Computed values

Within RPBE + dilute-defect thermodynamics, tetragonal Al3Nb in I4/mmm (tetragonal D0_22, Al excess of 0.2 at.%) (remark: the same calculation in r2SCAN missed its lab check on diffusion in compounds) is found to have a Q_eff (Al vacancy, ∥ c, 300 °C), formation plus migration of 3.46 eV, an effective activation energy for diffusion along c via the Al antisite-vacancy pair at 300 °C (formation + migration) of 5.60 eV, an effective activation energy for diffusion along c via the Nb antisite-vacancy pair at 300 °C (formation + migration) of 7.28 eV and an apparent activation energy for diffusion parallel to c by the Al interstitial mechanism at 300 °C, formation and migration energies combined of 4.63 eV. The band of the Ge-Si stretch of SiH2 bonded to C and Ge (mixed with the motion of the slab's own bonds; one mode per cell) at the reacting site after the step SiH3CH3(g) → SiH2CH3* + H* (at the two atoms of one dimer (bare Si and bare Ge)) on adsorbate-free Si(001)-(2x1) (lateral cell size 2.4 nm²) was studied in rev-vdW-DF2 (remark: not checked against measurements; the product may have lower forms), where its out-of-plane IR intensity per cell equals 0.0 km/mol.